[r²SCAN ΔSCF] amorphous 3:1:1 indium-gallium-zinc oxide, In atom (neighbours O at 2.01, 2.14, 2.15 and 2.28 Å; H at 1.75 Å; nearest metal Ga at 2.97 Å; 1.75 Å from the defect) at an O vacancy with one H 2.7 Å away (charge -1; as H on metal; the missing O was bonded to 4 In; the metals nearest to the vacant site are In at 1.9 Å, In at 2.3 Å, In at 2.6 Å, In at 2.7 Å and In at 2.8 Å) (remark: not checked against measurements; a learned potential made the glass; it may ionize in a larger cell; metals trap two of the electrons, and in HSE06 such forms are almost never as stable as charge +1; without the cell's charged background, about 0.2 eV higher per unit of positive charge): EB(In 3d) − ⟨EB(In 3d, defect-free film)⟩ = -0.28 eV
[DFT-r2SCAN] single H at an O vacancy in amorphous In-Ga-Sn-Zn-O with atomic ratio In:Ga:Sn:Zn = 2:1:1:2, charge: +1, H–Sn bond: 1.77 Å, H–In bond: 2.42 Å, nearest O to H: 2.62 Å (remark: a learned potential made the glass; this method's wavenumbers just missed their lab check): highest harmonic vibrational frequency of H = 1627 1/cm, Bader net charge on hydrogen = -0.42 e
[DFT-r2SCAN] sphalerite (SZn), titanium incorporated on the zinc sublattice (Ti_{Zn}), charge +2, atom: Zn with 4 S at 2.30 to 2.46 Å, 3.9 Å from the defect: ground-state partial charge on zinc from Bader analysis = 0.94 e, Bader charge difference Δq of Zn (defective minus pristine crystal) = 0.00 e
[DFT-r2SCAN] O2Ru (#136), boron in an interstitial position (B_{i}), most favorable position, B 4-fold coordinated by O (remark: run without spin, though r2SCAN would give the crystal moments; rough, from a coarse k-mesh): defect relaxation volume = 8.1 Å^3
[RPBE on r²SCAN geometries] AlSc (#221), vacancy-mediated silicon diffusion, substitutional on the Al site, paired with V_Al (remark: the same calculation in r2SCAN missed its lab check; the whole cell distorts, so it may depend on the cell's size; an upper bound): diffusion activation energy at constant vacancy concentration = 2.19 eV
[HSE06 on r²SCAN+rVV10 geometries] BeO (wurtzite), Zn content 16.7% of cation sites, zero stress, one Be40Zn8O48 SQS supercell, best unconstrained minimum-energy path found for switching 48 f.u.: calculated E_gap (at the transition state) = 6.5 eV
[r²SCAN ΔSCF on r²SCAN+rVV10 geometries] bare alpha-Al2O3 (0001), Si atom (in Cl2Si; bonded to 2 Cl, and to 3 O of the surface) of the adsorbed product of the step SiCl3* → SiCl2* + Cl* (earlier: Si2Cl6 dissociates at its bond to SiCl3; SiCl3 = trichlorosilyl), surface coverage 0.73 nm⁻² (remark: its lab check passed, but had no case like this; the product may have lower forms; less sure, as electrons probably drifted into a level that the hole pulls down): Si 2p3/2 BE (vs. E_vac of the adsorbate-free surface, one-point calibration to experiment) = 108.90 eV
[r²SCAN+rVV10 on rescaled rev-vdW-DF2 geometries] one Ir atom filling a single Ta vacancy 1.2 Å beneath the Si-terminated (10-12) facet of TaSi2 (remark: the same calculation in rev-vdW-DF2 missed its lab check on pure metals): substitution energy E_sub (Ir on the Ta site, elemental solid reference states) = 0.10 eV, segregation energy ΔE_seg referenced to a like site 4.2 Å beneath the surface (negative values favour this site) = -1.07 eV
[rev-vdW-DF2] C2H5 adsorbed on Mo(110) precovered with 4.5 N(CH3)2 per nm², 1.12 nm² cell (remark: the layer rearranges into a higher form than its reference, and a lower one may exist): net atoms-in-molecules (AIM) charge of the adsorbate = -0.52 e, work-function difference between the surface with and without the adsorbate = -0.14 eV, largest harmonic frequency of the adsorbed species = 2999 1/cm
[PBE0-D3(BJ)/SMD//B3LYP-D4] SiH3-GeH3 + OH⁻ + N(CH3)4⁺ reaction (aqueous, Si-Ge cleavage, SiGe cluster model), associative mechanism, 3 additional explicit waters, preformed etchant complex at 1 mol/L (remark: this method missed its lab check; the change with temperature is unreliable; ωB97M-V's barriers for Ge and SiGe are far above those from measured etch rates): decadic logarithm of the Eyring–Polanyi rate per bond in s⁻¹ at 80 °C with the pre-formed etchant complex at 1 mol dm⁻³ = 4.3
[LAK on r²SCAN geometries] Ga2O3 in the amorphous state, O atom (bonded to 3 Ga; 2.43 Å from the defect) at an O vacancy with one H 2.1 Å away (charge -1; as H on metal; the missing O was bonded to 3 Ga; the metals nearest to the vacant site are Ga at 1.4 Å, Ga at 1.6 Å, Ga at 2.2 Å, Ga at 3.2 Å and Ga at 3.6 Å) (remark: such values missed their lab check; a learned potential made the glass; metals trap two of the electrons): ¹⁷O quadrupolar coupling constant C_Q = 4.66 MHz
[r²SCAN with HSE06 band edges] AlGa3P4 (#215), platinum in an interstitial position (Pt_{i}), ordered alloy, under the most favorable growth conditions for the defect, Δμ_Pt = -1.29 eV relative to the elemental phase (remark: a lower state may be missing; not checked against measurements): defect formation energy at the valence band maximum (q = +2) = 2.59 eV, defect formation energy at the valence band maximum (q = +1) = 2.60 eV, defect formation energy at the valence band maximum (q = 0) = 3.15 eV, defect formation energy at the valence band maximum (q = -2) = 7.76 eV, defect formation energy E^f for a mid-gap Fermi level = 3.15 eV
[PBEsol on HSE06 geometries] w-AlN, zirconium–boron complex (Zr_{Al}–B_{Al}), charge -1, spin 1, about Cs symmetry, nucleus: Zr with 5 N at 2.13 to 2.60 Å, part of the defect and with the most spin (remark: sensitive to the k-mesh): spin-up minus spin-down electron count in the atom's Voronoi cell = 0.882 electrons
[HSE06 (relaxed in HSE06) + transition-state theory with r²SCAN prefactors] hydrogen interstitial (H_i) in amorphous In-Ga oxide with In:Ga = 3:1, sample #4, 180 atoms (remark: a learned potential made the glass; the activation energy is too high, to judge by measurements; corrected for the glass's own relaxation): log D0 (base 10, D0 in cm²/s) from the Arrhenius relation D = D0 exp(-Ea/kT), q = +1, 100 to 400 °C = -1.8
[DD-PBE0 on r²SCAN geometries] isolated La atom dissolved in a-SiOₓ of composition x = 1.75, Fermi level in the centre of the gap (remark: not checked against measurements; the glass is a bond-switching model): charge state with the lowest formation energy = 1 e
[DFT-r2SCAN] amorphous In-Ga-Zn oxide (In:Ga:Zn = 1:1:2), O atom (bonded to 3 In and 1 Ga; 3.61 Å from the defect) at interstitial H (charge -1; as H on metal; nearest metals Zn at 1.6 Å, Ga at 1.8 Å, Zn at 2.9 Å, Ga at 3.0 Å and Ga at 3.3 Å) (remark: such values missed their lab check; a learned potential made the glass; usually not the lowest form at this charge; includes a lasting rearrangement of the glass): ¹⁷O quadrupolar coupling constant C_Q = 1.98 MHz, quadrupolar asymmetry = 0.32
[RPBE ΔSCF on r²SCAN+rVV10 geometries] bare Co(0001), surface Co atom (bonded to 9 Co, and to C of the adsorbate; level with the adsorbate-free surface's top heavy atom; one of 8 alike) beside the adsorbed product of the step AlMe* → Al* + Me* (earlier: AlMe3 monomer dissociates at its bond to Me, then the fragment gives Me to the face), coverage 1.19 per nm² (remark: its lab check passed, but had no case like this; the product may have lower forms; about the mean of a spin-split line): Co 2p3/2 relative binding energy (substrate line set to zero) = -0.14 eV
[r²SCAN on HSE06 geometries] hexagonal GeO2, hydrogen–vacancy complex (H_{i}–Vac_{Ge}), charge 0, spin 1/2, about C1 symmetry, nucleus: H with 1 O at 0.97 Å, part of the defect, 2.2 Å from the atom with the most spin: ¹H isotropic hyperfine coupling constant = 0.52 MHz, axial component b of the ¹H hyperfine tensor (with A∥ = a + 2b) = 5.93 MHz, spin-up minus spin-down electron count in the atom's Voronoi cell = -0.001 electrons
[RPBE] O2Sn (#136), rutile structure, uniaxial tensile stress along [100]: true stress at 1% tensile strain = 1.09 GPa, true stress at 2.5% tensile strain = 2.74 GPa, true stress at 5% tensile strain = 5.47 GPa, true stress at 7.5% tensile strain = 8.15 GPa, true stress at 10% tensile strain = 10.7 GPa, true stress at 12.5% tensile strain = 13.0 GPa
[DFT-HSE06] V_O–2F complex near the interface of a-HfO2 on a-SiO2, 2.0 Å from interface 1 on the amorphous HfO2 side (remark: one site in one model; the defect moves or rebonds away from this site; a lower structure may be missing; not checked against measurements): energy required to remove 2 F as free atoms, with the charge staying at +2 = 6.05 eV, total binding energy with respect to 2 isolated F atoms (positive = stable), Fermi level at the a-HfO2 valence band edge = 6.05 eV, passivation energy gain relative to 2 free F atoms (positive = bound), for a midgap Fermi level in a-HfO2 = 9.39 eV
[r²SCAN+rVV10] noncentrosymmetric orthorhombic Pca2₁ polymorph of Hf0.5Zr0.5O2, Hf16Zr16O64 SQS (one configuration), (101) film strained biaxially by -3%, collective polarization reversal with role reversal of polar and spacer layers (remark: this method missed its lab check; probably an upper bound; real films switch at far lower fields): Ec,int from the path's maximum slope, forward direction = 18.7 MV/cm, ideal coercive field from the steepest point of the switching energy profile, backward = 9.1 MV/cm
[ωB97M-V//ωB97X-D3(BJ)] vapor-phase conversion of SiHCl2CH3 and Al(CH3)3 into SiHCl(CH3)2 and Al(CH3)2Cl by exchange of ligands: Eckart tunneling correction factor for the highest transition state at 100 °C = 1, Eckart tunneling correction factor for the highest transition state at 200 °C = 1, Eckart tunneling correction factor for the highest transition state at 300 °C = 1, Eckart tunneling correction factor for the highest transition state at 400 °C = 1
[DFT-HSE06] zinc-blende AsGa (#216), hydrogen–silicon complex (H_{i}–Si_{Ga}), charge +1, spin 1/2, about C3v symmetry, nucleus: Ga with 4 As at 2.43 to 2.45 Å, 2.43 Å from the atom with the most spin, mean of 3 alike (remark: this charge is never the stable one; the isotropic part lacks core polarization): ⁶⁹Ga principal hyperfine coupling constant (smallest in magnitude) = -39.5 MHz, middle principal value of A(⁶⁹Ga) by magnitude = -39.9 MHz, ⁶⁹Ga principal hyperfine coupling constant (largest in magnitude) = -43.9 MHz
[DD-r²SCAN] monoclinic HfO2 (P21/c), Al on Hf's site next to Sn on Hf's site, in its lowest form at each charge (remark: not checked against measurements): lowest principal value of the elastic dipole tensor for q = -1, EF = E_VBM (positive = expansive) = -17.0 eV, intermediate principal value of the elastic dipole tensor (positive = expansive) for charge state -1, Fermi level at the VBM = -5.7 eV, P_max(q = -1, EF = E_VBM), largest eigenvalue of the elastic dipole tensor (positive = expansion) = 2.6 eV
[DFT-r2SCAN] interstitial O in amorphous In-Ga oxide (In:Ga = 1:2), mean over sites (remark: a learned potential made the glass; not checked against measurements; it may sooner change its charge at most sites; a lower hop is often missed): lowest single-hop barrier (charge 0, the O-O bond passes to another pair of O) = 1.11 eV
[harmonic transition-state theory on rev-vdW-DF2] reaction Ni(CH2CHCH)(Cp)* → Ni(Cp)* + CH2CHCH* on Al-terminated NiAl(100) (remark: this method missed its lab check on barriers; an earlier saddle may be higher): log10 k_fwd (s⁻¹) at 200 °C = 11.6, log10 k_fwd (s⁻¹) at 300 °C = 11.9, log10 k_fwd (s⁻¹) at 400 °C = 12.2, log10 of the reverse rate constant in s⁻¹ at 300 °C, per site at unit coverages = 3.4
[RPBE on rescaled r²SCAN geometries] NTa (#187), unsupported (0001) film with a thickness of 1.3 nm, made, conduction along [1-100] at 300 K, ordered array of 6.7 hydrogen adatoms per nm² on the upper face of 9 atomic layers ending in tantalum on both sides (remark: not checked against measurements; a slightly lower magnetic state may exist; for the clean film: functionals differ widely on its moments): ballistic conductance ratio G/G_clean (same crystallographic direction) = 0.591
[r²SCAN on HSE06 geometries] beta-N4Si3 (#176), silver in an interstitial position (Ag_{i}), charge -2, spin 1/2, about Cs symmetry, nucleus: N with 4 Si at 1.75 to 1.93 Å, 1.92 Å from the atom with the most spin (remark: this charge is never the stable one; in a test radical the isotropic part was over 25% off the all-electron value): ¹⁴N isotropic hyperfine coupling constant = 12.9 MHz, ¹⁴N anisotropic hyperfine constant b (A∥ = a + 2b) = 4.72 MHz
[DFT-PBEsol] NiAl3 (Pnma), cementite-type structure, axes c < a < b, in tension along [010], other stresses relaxed (remark: not checked against measurements; in r2SCAN an instability sets in before the peak): ε_eng at peak tensile stress = 13.8 %
[r²SCAN+rVV10] (0001)-oriented SiC (4H polytype) with one OH bonded to each uppermost silicon atom, band of the rock of CH3 bonded to Si (mixed with the antisymmetric Si-C stretch of CH3 bonded to Si; Si-C stretch of CH3 bonded to Si; the 3rd highest in wavenumber of 3 such; 2 modes per cell) at the reacting site after the step O-H* + SiMe3(NMe2) → O-SiMe3* + HNMe2, 1.0 nm² surface cell (remark: an idealized termination; the product may have lower forms): intensity-weighted mean harmonic frequency = 664 1/cm, ω_harm (D in place of H) = 517 1/cm
[HISS] O-site N with added H close to the a-Al2O3/a-InGaZnO4 interface, 6.6 Å from interface 2 on the amorphous InGaZnO4 side (remark: one site in one model; the passivant doesn't stay bonded at the defect; includes a wider rearrangement of the stack; not checked against measurements): H binding energy at fixed charge state q = 0 (free-atom reference, positive = bound) = 5.25 eV
[DFT-r2SCAN] CW (#187), rhodium incorporated on the carbon sublattice (Rh_{C}): partial charge on rhodium from Bader analysis = -0.71 e, Rh site moment, m(Rh) = 0 Bohr magnetons, defect relaxation volume = 14.0 Å^3, nearest Rh–W separation = 2.30 Å, nearest Rh–C separation = 2.48 Å